We ran PET-OMAD-S (machine-learned potential) on a (010)-oriented ordered Mg₀.₄Cd₀.₆S surface (Imm2, #44) (10.2-Å-thick slab) and found that its surface energy is 0.58 J/m².

We ran WC on a (100)-oriented ZnLaCa surface (I4mm, #107) (9.0-Å-thick slab) and found that its work function is 2.10 eV.

When a sheet of Ti2VSe6 (C2/m) (2 layers) is calculated with rVV10, the work function is 5.51 eV.

We ran r2SCAN on a gold-for-ruthenium substitution (Au_Ru) in IrFeRuSi (F4̄3m, #216) (with 25% gold) and found that its density of states within about 0.4 eV of the Fermi level is 0.690 states/eV per atom, its spin polarisation near the Fermi level is -42.57 %, its net spin moment of the cell is 16.95 μB and its largest spin moment on one atom is 3.192 μB.

We ran r²SCAN+SOC on a tin-for-silicon substitution (Sn_Si) in PdScSi (Pnma, #62) (site fraction 1/8) and found that its density of states within about 0.4 eV of the Fermi level is 0.471 states/eV per atom.

When the (100) surface of NbCoP (Pnma) (9.1 Å film) is calculated with HSEsol, the calculated band gap is 0.00 eV.

We ran r²SCAN+D3(BJ) on a (110)-oriented MoV₂Si surface (Ama2, #40) (9.6-Å-thick slab) and found that its work function is 4.10 eV.

We ran r2SCAN on HfZrPt2AlBi (I-4) and found that its mean electron effective mass is 0.69 electron masses.

When a beryllium-for-aluminum substitution (Be_Al) (6-fold site) in Al₃Cu₂ (P3̄m1, #164) (site fraction 1/18) is calculated with PBEsol, the density of states within about 0.4 eV of the Fermi level is 0.259 states/eV per atom.

We ran HSE06 on a gold-for-copper substitution (Au_Cu) (next to 3 Cu and 9 Pt) in CuPt₂ (P3m1, #156) (site fraction 1/12) (remark: doubtful: it includes the strain energy of another functional's geometry) and found that its substitution energy is 0.51 eV.

We ran SevenNet-0 (machine-learned potential) on a (100)-oriented Au₂Pd₆Zr surface (C2/m, #12) (8.4-Å-thick slab) and found that its surface energy is 1.25 J/m².

We ran PET-MAD-S 1.6 (machine-learned potential) on Ba₂NF (R3̄m, #166) and found that its formation energy is -2.02 eV per atom.